First-principles data

Within HSE12+SOC, CuHg2BS4 (100) [I-4] (t_film = 8.2 Å) (remark: doubtful: a missing or small moment may come from starting with too little spin, or none) is found to have a calculated energy gap of 0.0 eV.

The (11-20) surface of MgLuAlO4 [R3m] (6.7 Å film) was studied in HISS, where its calculated energy gap equals 5.7 eV.

Within r2SCAN, MgPb2SSe2 (100) [Imm2] (t_film = 8.1 Å) is found to have a calculated energy gap of 1.8 eV.

Within N12, a thin film exposing the (010) face of HfCo6Zn5 (slab thickness ca. 12 Å, Miller indices {110} in the underlying cubic lattice, Li substitution at the outermost Zn positions) is found to have a calculated energy gap of 0.0 eV.

Au3Sn2Bi2 [C2/m] was studied in HISS, where its calculated energy gap equals 0.0 eV.

Within r2SCAN, Li2HgHF6 [C2/m] is found to have a calculated energy gap of 0.0 eV.

Within r2SCAN, GaAl3As3Bi [R3m] is found to have a calculated energy gap of 0.6 eV.

PdCu2 (001) [I4/mmm] (t_film = 8.9 Å) was studied in HSE06, where its calculated energy gap equals 0.0 eV.

Within LDA, Sc2NiGa [P4/mmm] is found to have a calculated energy gap of 0.0 eV.

Within LDA, AuIn (10-10) [P63/mmc] (t_film = 3.7 Å) is found to have a calculated energy gap of 0.0 eV. Measurements on bulk AuIn (phase not stated) find a band gap of 0 eV (a metal, no gap).

CaYIr (110) [F-43m] (t_film = 7.1 Å) was studied in r²SCAN+D3(BJ)-ATM+SOC (remark: doubtful: the gap is so narrow that the bands may be crossed or inverted), where its calculated energy gap equals 0.1 eV.

Within LDA, CaMg4Ag2 (001) [P42/mnm] (t_film = 6.8 Å) is found to have a calculated energy gap of 0.0 eV.

La3Cu (100) [Pnma] (t_film = 10.5 Å) was studied in WC, where its calculated energy gap equals 0.0 eV.

Within HSE06, Ti2VSi3 (010) [Amm2] (t_film = 7.5 Å) is found to have a calculated energy gap of 0.0 eV.

HfWTi2O8 (100) [Cmmm] (t_film = 9.9 Å) was studied in HSE06, where its calculated energy gap equals 0.0 eV.

Y2RuFe3 (10-10) [P63/mmc] (t_film = 13.1 Å) was studied in HSE06, where its calculated energy gap equals 0.0 eV.